Simulation summary

PBEsol run on BePbSTe (space group #160), under 0.5 GPa finished: density of states within about 0.2 eV of the Fermi level = 0.264 states/eV per atom
r2SCAN run on Au₃Co (space group #221), at the lattice parameters of CoPt₃ finished: density of states within about 0.2 eV of the Fermi level = 0.333 states/eV per atom, mean Fermi velocity = 7.272 10⁵ m/s, elastic constant C11 = 288.9 GPa, elastic constant C12 = 291.1 GPa, elastic constant C44 = 67.42 GPa, largest spin moment on one atom = 1.973 μB
TM run on Sc2PSb (space group P63/mmc) finished: density of states within about 0.2 eV of the Fermi level = 0.420 states/eV per atom
optPBE-vdW run on Al₃Ba₂Cd₄Cu (space group #115) finished: density of states within about 0.2 eV of the Fermi level = 0.518 states/eV per atom